Calculated properties

With PBEsol+DMFT, we obtain for Nb2GaSb3 (P-4m2) a calculated band gap of 0.00 eV.
Calculations on monoclinic Cu₂ZnSiS₂Te₂ (No. 5) with HSE06 yield a formation energy of -0.47 eV per atom.
With PBEsol, we obtain for Cs2RbSbF6 (R3) a volume of 22.1 Å³ per atom.
With PBEsol, we obtain for tetragonal MgZn₂S₂Se (No. 119) an electron effective mass of 0.17 electron masses.
Calculations on cubic Ag₃SO₄F (No. 215) with PBEsol+D3(BJ) yield a lowest optical phonon at the zone centre (negative if imaginary) of 16.35 cm⁻¹.
Calculations on Te2As2Se (C2/m) with evGW0@PBEsol yield a calculated band gap of 0.74 eV. As measured, Te2As2Se (amorphous) has an optical gap of 0.83 eV (298 K, photon energy where absorption coefficient is about 8 cm-1, optical transmission).
Calculations on orthorhombic MgZn₂SeTe₂ (No. 44) with PBEsol yield a lowest optical phonon at the zone centre (negative if imaginary) of 53.39 cm⁻¹, a mean lattice thermal conductivity at 300 K of 9.565 W/(m K) and a mean lattice thermal conductivity at 300 K with a single isotope of each element of 9.833 W/(m K).
With LDA, we obtain for Ta2NbN3 (Amm2) (remark: doubtful: it includes the strain energy of another functional's geometry) a formation energy of -1.80 eV per atom.